Crystal & Symmetry & Case & Theory & Result \\
\hline
Cu$_{3}$Al & No. 123 & - & PET-OMat-S (machine-learned potential) & V/N 12.4 Å3/atom \\
YSc$_{2}$InN$_{4}$ & No. 119 & - & DFT-LDA & hole effective mass m$_{h}$* harmonically averaged over directions 0.325 m_0; Hill-averaged shear modulus G$_{H}$ 132.2 GPa; E$_{Hill}$ 324.4 GPa; stiffness matrix element C11 361.5 GPa; stiffness matrix element C12 112.2 GPa \\
KBe$_{2}$BO$_{3}$Cl$_{2}$ & No. 155 & - & HSE06@PBE & computed E$_{g}$^dir 7.084 eV \\
ordered WSe$_{1.5}$Te$_{0.5}$ & No. 44 & Imm2 ordering, 36% unlike pairs & optB88-vdW & computed E$_{g}$^dir 0.857 eV \\